DFT results

BaTiAs₂O₈ (space group C2/m, monoclinic), point defect Si_As, 1-in-8 replacement
functional: N12
net spin moment of the cell: 1.002 μB
largest spin moment on one atom: 0.606 μB

YSc2InN4 (space group Cmmm), Cd substituting for In, 1 in 6
functional: r2SCAN+D3(BJ)
net spin moment of the cell: 1 μB
largest spin moment on one atom: 0.158 μB

chalcopyrite AgGaSe2 (space group I-42d), Ir substituting for Ag, 1 in 8
functional: DFT (LDA)
remark: doubtful: the moment doesn't fit the electron count, so bands are partly filled on this k-mesh
net spin moment of the cell: 0.904 μB
largest spin moment on one atom: 0.447 μB

LuVO4 (space group C2/c), Y substituting for V, 1 in 4
functional: DFT-r2SCAN
net spin moment of the cell: 2 μB
largest spin moment on one atom: 0.608 μB

Ge3N4 (space group I41/amd), Nb substituting for Ge (4-fold site), 1 in 12
functional: DFT-r2SCAN
remark: doubtful: the moment doesn't fit the electron count, so bands are partly filled on this k-mesh
net spin moment of the cell: 0.836 μB
largest spin moment on one atom: 0.562 μB

Rb3KZn2Ge2 (space group Pm), Ba substituting for Rb (site 3 of 3), 1 in 12
functional: DFT-PBEsol
remark: doubtful
net spin moment of the cell: 0.250 μB
largest spin moment on one atom: 0.019 μB

BaCuP2O7 (space group P-1), Lu substituting for Ba, 1 in 4
functional: DFT-PBEsol
net spin moment of the cell: 3 μB
largest spin moment on one atom: 0.576 μB

MgCd₃Te₄ (space group P4̄3m, cubic), point defect Cu_Cd, 1-in-12 replacement
functional: DFT-PBEsol
remark: doubtful
net spin moment of the cell: 0.147 μB
largest spin moment on one atom: 0.028 μB

GaAl₅N₅P (space group Cm, monoclinic), neutral point defect V_N (site 5 of 5), supercell of 36 atoms
functional: DFT-PBEsol
remark: doubtful: two programs disagree under PBEsol
net spin moment of the cell: 1 μB

CdI2-type NiO₂, point defect Cd_Ni, 16.7% Cd-doped
functional: MS1
net spin moment of the cell: 2 μB
largest spin moment on one atom: 0.259 μB

B20 RuGe (space group P2₁3, cubic), point defect Cl_Ge, 6.25% Cl-doped
functional: DFT-PBEsol
remark: doubtful
net spin moment of the cell: 0.351 μB
largest spin moment on one atom: 0.037 μB

Mg₂CuTeO₆ (space group P1, triclinic), neutral point defect V_O (site 6 of 6), supercell of 30 atoms
functional: PBEsol+U
net spin moment of the cell: 3 μB
largest spin moment on one atom: 0.713 μB

NaBH₃ (space group P1̄, triclinic), neutral point defect Bᵢ, supercell of 60 atoms
functional: DFT (LDA)
net spin moment of the cell: 1 μB
largest spin moment on one atom: 0.078 μB

GaAl₂Te₃ (space group C2/m, monoclinic), point defect Cd_Al (next to 1 Al and 3 Te), 1-in-12 replacement
functional: HSE06+D3(BJ)
remark: doubtful
net spin moment of the cell: 1 μB

Ga₄BP₅ (space group R3m, rhombohedral), neutral point defect V_B, supercell of 40 atoms
functional: DFT-r2SCAN
remark: doubtful: the moment doesn't fit the electron count, so bands are partly filled on this k-mesh
net spin moment of the cell: 0.556 μB
largest spin moment on one atom: 0.068 μB

Ga₅P₃As₂ (space group Imm2, orthorhombic), neutral point defect V_P (site 2 of 2), supercell of 50 atoms
functional: PBEsol+D3
remark: doubtful
net spin moment of the cell: 0.242 μB
largest spin moment on one atom: 0.037 μB

Mg2CrAl3S8 (space group R-3m), neutral Mg vacancy, 28-atom cell
functional: DFT-PBEsol
net spin moment of the cell: 4 μB
largest spin moment on one atom: 2.530 μB

CuAlTe2 (space group I-42d), Nb substituting for Cu, 1 in 8
functional: DD-RSH-CAM
net spin moment of the cell: 2 μB
largest spin moment on one atom: 1.264 μB

scheelite-type SrMoO₄ (space group I4₁/a, tetragonal), point defect H_O, 2.5% H-doped
functional: DFT-r2SCAN
net spin moment of the cell: 1 μB

CrAsSe (space group P2₁3, cubic), neutral point defect V_Cr, supercell of 24 atoms
functional: DFT-PBEsol
net spin moment of the cell: 18 μB
largest spin moment on one atom: 2.876 μB

GeS₂O₈ (space group C2/m, monoclinic), point defect Cl_O (site 3 of 3), 1-in-24 replacement
functional: optPBE-vdW
net spin moment of the cell: 1 μB
largest spin moment on one atom: 0.361 μB

CaPbHf₂O₆ (space group Imm2, orthorhombic), point defect Ag_Ca, 1-in-4 replacement
functional: DFT-HSE06
remark: doubtful
net spin moment of the cell: 1 μB

Na₂Cu₃Ge₄O₁₂ (space group P1̄, triclinic), point defect Si_Ge (5-fold site), 1-in-8 replacement
functional: r2SCAN+D3(BJ)
remark: not the ground state
net spin moment of the cell: 6 μB
largest spin moment on one atom: 0.714 μB

tetragonal LaVO₄ (space group I4₁/amd, tetragonal), point defect Zn_V, 1-in-6 replacement
functional: r2SCAN+rVV10
net spin moment of the cell: 3 μB
largest spin moment on one atom: 0.577 μB

Ba₃ZnO₄ (space group R3̄c, rhombohedral), neutral point defect V_Ba, supercell of 32 atoms
functional: optB88-vdW
net spin moment of the cell: 2 μB
largest spin moment on one atom: 0.369 μB

PbClBr (space group Pnma, orthorhombic), point defect Bi_Pb, 1-in-8 replacement
functional: DFT (LDA)
net spin moment of the cell: 0.999 μB
largest spin moment on one atom: 0.503 μB

HfSn₃S₅Se₃ (space group Pm, monoclinic), point defect Bi_Sn (site 2 of 3), 1-in-9 replacement
functional: r2SCAN+D3(BJ)
remark: doubtful
net spin moment of the cell: 0.500 μB
largest spin moment on one atom: 0.057 μB

Ba₂SrCaO₄ (space group P2/m, monoclinic), neutral point defect V_Ca, supercell of 32 atoms
functional: DFT-r2SCAN
net spin moment of the cell: 2 μB
largest spin moment on one atom: 0.418 μB

Pb7Se6Te (space group R-3m), neutral Se-on-Pb antisite (site 3 of 4), 42-atom cell
functional: DFT-PBEsol
remark: doubtful: the moment doesn't fit the electron count, so bands are partly filled on this k-mesh
net spin moment of the cell: 1.25 μB
largest spin moment on one atom: 0.344 μB

CaMnF₅ (space group C2/c, monoclinic), point defect Sn_Mn, 1-in-4 replacement
functional: DFT-PBEsol
remark: not the ground state
net spin moment of the cell: 13 μB
largest spin moment on one atom: 3.681 μB

Rb2PoBr6 (space group I4/m), neutral Br vacancy (3-fold site), 36-atom cell
functional: r2SCAN+D3(BJ)-ATM
net spin moment of the cell: 1 μB
largest spin moment on one atom: 0.375 μB

MgCoCrS₄ (space group Imma, orthorhombic), point defect P_S (next to 2 Co, 1 Cr and 1 Mg), 1-in-16 replacement
functional: r2SCAN+rVV10
remark: doubtful: the run may have ended in a false, metastable or unconverged electronic or spin state
net spin moment of the cell: 13 μB
largest spin moment on one atom: 2.917 μB